{"formula": "rhombohedral Fr4HgBi2", "sg": "R-3m", "xc": "r2SCAN+rVV10", "mean Bader basin volume V_Bader of Fr [Å^3]": 52.5, "mean Bader basin volume V_Bader of Hg [Å^3]": 40.8, "mean Bader basin volume V_Bader of Bi [Å^3]": 66.0}
{"formula": "filled skutterudite PrRu4As12", "xc": "r²SCAN", "elastic tensor component C11 [GPa]": 258, "elastic tensor component C12 [GPa]": 76.4, "elastic tensor component C44 [GPa]": 75.1}
{"formula": "orthorhombic PN2H", "sg": "P2_12_12_1", "xc": "r2SCAN + spin-orbit coupling", "SOC-induced valence-band spin splitting [meV]": 0.00, "conduction band spin-splitting energy [meV]": 0.00}
{"formula": "tetragonal LuNi4P2", "sg": "P4_2/mnm", "xc": "r²SCAN", "density of states at the Fermi energy [per eV per atom]": 0.66}